BaHSeBr (P6$_{3}$mc); GGA-PBEsol; cell volume per atom: 29 Å^3/atom
ZrSPo (Pnma), +1% uniaxial strain along [100]; rVV10; energy difference ΔE with respect to the unstrained lattice: 0.628 meV/atom; σ (uniaxial, tension positive): 0.701 GPa
Pt$_{5}$NiAs (P4/mmm); PBEsol+DMFT; calculated bandgap: 0.0 eV
TiS2O6 (P-3m1); SevenNet-l3i5+D3(BJ) (machine-learned potential) (remark: without LO-TO splitting); highest Γ-point phonon frequency: 1073 cm-1
Cr$_{3}$Al$_{4}$ (I4/mmm), -1.6% (001) biaxial strain; PBEsol+DMFT; calculated bandgap: 0.0 eV
VW4Ge3 (I4/mcm), +0.75% biaxial strain in the (001) plane; GGA-PBEsol (remark: doubtful: the average over energy may be far from the value at the Fermi level itself, and can even change the other way); mean density of states in a window of roughly ±0.4 eV centred on E$_{F}$: 0.540 states/eV per atom
Fe$_{7}$Al (Fm$\bar{3}$m), fixed Ni$_{7}$Al cell; r²SCAN; total magnetic moment per atom: 2.2 μ_B/atom
Ti$_{6}$Ge$_{2}$Si (P$\bar{6}$2m); PET-MAD-S 1.6 (machine-learned potential); isotropic shear modulus μ (Hill approximation): 75.43 GPa; Hill Young's modulus E$_{H}$: 188.3 GPa; stiffness matrix element C11: 231.7 GPa; stiffness matrix element C12: 76.13 GPa; stiffness matrix element C13: 86.96 GPa; stiffness matrix element C33: 167.8 GPa